Calculated properties

When an In atom (bonded to 4 O and 1 H; to 5 O without the defect; 1.97 Å from the defect) at an O vacancy holding two H (charge +2; as one H on metal and a hydroxyl; the missing O was bonded to 2 In and 1 Zn; nearest metals In at 2.0 Å, In at 2.3 Å, Zn at 2.7 Å, Ga at 3.4 Å and Ga at 3.6 Å) in amorphous-phase InGaZnO4 is calculated with r²SCAN (remark: such values missed their lab check, which had only other elements; a learned potential made the glass; the structure isn't a minimum in HSE06), the QCC C_Q for In-115 is -223 MHz and the asymmetry parameter η of the electric field gradient tensor is 0.16.